DFT results

Within AM05, Co2 Cu2 Fe2 Ge1 Sn3 in Pmm2, No. 25 (remark: doubtful: it includes the strain energy of another functional's geometry) is found to have a formation energy from the elements of -0.10 eV per atom.

Within PET-OMat-S (machine-learned potential), S3 Se3 Ta2 in Pm, No. 6 (remark: doubtful: it includes the strain energy of another functional's geometry) is found to have a formation energy from the elements of -0.70 eV per atom.

Within r2SCAN, Al1 Co1 La2 O6 in R-3, No. 148 is found to have a formation energy from the elements of -3.09 eV per atom.

Hf7 N16 Ti5 in Pm, No. 6 was studied in PET-OMAD-S+D3(BJ) (machine-learned potential), where its formation energy from the elements equals -1.75 eV per atom.

TiNi2Si2 in I4/mmm was studied in HSE06, where its formation energy from the elements equals -0.66 eV per atom.

Al1 Ba1 In1 Pd2 in P4/nmm, No. 129 was studied in LDA (remark: doubtful: it includes the strain energy of another functional's geometry), where its formation energy from the elements equals -0.66 eV per atom.

Cs1 Fe1 H4 Rb1 in I-4m2, No. 119 was studied in r2SCAN+rVV10 (remark: doubtful: it includes the strain energy of another functional's geometry), where its formation energy from the elements equals 0.05 eV per atom.

Within mBEEF, La1 Ni2 Zn5 in Immm, No. 71 (remark: doubtful: it includes the strain energy of another functional's geometry) is found to have a formation energy from the elements of -0.30 eV per atom.